First-principles data

Calculations on Cd substituting for Ga (5-fold site) in CaNiGa6 in P4/mmm (1 in 24) with r²SCAN yield a substitution energy E_sub of 0.68 eV.